With HSE, we obtain for the neutral V_As defect in Be2SiGeAs4 (I-4) (32-atom supercell) a computed widest gap in the density of states around EF of 0.390 eV, a computed E_gap (HOMO-LUMO) of 0.235 eV and a highest spin moment of any atom of 0.154 μB.